r²SCAN gives CaSc₂O₄(100) surface [Fd3̄m] (remark: may be polar) an E_surf of 1.77 J m⁻².
r²SCAN gives Ti₆N₇(201̄) surface [Cm] an E_surf of 1.57 J m⁻².
r²SCAN gives SrHf₂O₅(011) surface [Amm2] an E_surf of 1.15 J m⁻².
r2SCAN+rVV10 gives Cs₂CdTe₂(130) surface [Ibam] an E_surf of 0.23 J m⁻².
r²SCAN predicts that SrTa₂O₆(101) surface [P4/m] (remark: may be polar) has an E_surf of 1.42 J m⁻².
r2SCAN+rVV10 gives HgIn₂Te₂(012) surface [P2₁/m] an E_surf of 0.38 J m⁻².
r2SCAN+rVV10 gives Tl₂GaAlTe₄(110) surface [I4̄2m] an E_surf of 0.30 J m⁻².
r²SCAN predicts that the (021) surface of Li12Mg3Hf2Zr7N18 [C2/m] (remark: may be polar) has an E_surf of 1.93 J m⁻².
r²SCAN predicts that Sr₂TiGeO₆(001) surface [P4/mmm] has an E_surf of 1.20 J m⁻².
r2SCAN+U predicts that HgMoO₄(111) surface [C2/c] has an E_surf of 0.32 J m⁻².
r²SCAN gives TaW₄GeB₂(211) surface [I4/mcm] an E_surf of 2.70 J m⁻².
r²SCAN gives the (101) surface of Ca4ScGaAl2O10 [P21/c] an E_surf of 1.49 J m⁻².